Computed values

[PBE+D3(BJ)] CdGeO2Br2 in Pmm2, external pressure of 6 GPa: unit cell dimension a = 3.351 Å, b lattice parameter = 3.619 Å, lattice parameter c = 8.458 Å, density ρ = 6.100 g/cm³, average nearest-neighbor distance = 2.154 Å, shortest center-to-vertex distance in the Cd coordination polyhedron = 2.174 Å
[PBE+U] EuIr2C2 in Fddd: unit cell dimension a = 6.288 Å, b lattice parameter = 9.591 Å, lattice parameter c = 9.774 Å
[PBEsol] Li2TaOsO6 in R3: unit cell dimension a = 5.130 Å, lattice parameter c = 13.59 Å, density ρ = 7.738 g/cm³, average nearest-neighbor distance = 1.961 Å
[r2SCAN] AuAg9In2 in Cmmm, [100] axis strained uniaxially by +1.6%: unit cell dimension a = 5.922 Å, b lattice parameter = 17.64 Å, lattice parameter c = 4.167 Å, density ρ = 10.66 g/cm³, average nearest-neighbor distance = 2.915 Å, shortest center-to-vertex distance in the In coordination polyhedron = 2.911 Å
[PBE] GeSi2O6 in C2, +0.8% isotropic strain within the (001) plane: unit cell dimension a = 8.878 Å, b lattice parameter = 5.045 Å, lattice parameter c = 5.557 Å, density ρ = 3.000 g/cm³, average nearest-neighbor distance = 1.645 Å, shortest center-to-vertex distance in the Ge coordination polyhedron = 1.752 Å
[PBE] Ca5Ni14B10 in Fmmm: unit cell dimension a = 5.022 Å, b lattice parameter = 8.836 Å, lattice parameter c = 29.27 Å
[PBE+U] NaMnSiO4 in Pnma: unit cell dimension a = 10.23 Å, b lattice parameter = 6.209 Å, lattice parameter c = 5.082 Å
[PBEsol] WMo in R-3m, external pressure of 6 GPa: unit cell dimension a = 2.947 Å, lattice parameter c = 12.43 Å, density ρ = 14.90 g/cm³, average nearest-neighbor distance = 2.681 Å, shortest center-to-vertex distance in the W coordination polyhedron = 2.681 Å, maximum first-shell W–neighbour separation r_max = 2.947 Å